When the RuRh (001) surface in C2/m (8.2 Å thin film) is calculated with DFT (r2SCAN), the work function φ is 5.03 eV. We ran DFT-PBE on the (110) surface of inverse Heusler Mn2RuSi in F-43m (4.1 Å film) and found that its work function φ is 4.30 eV.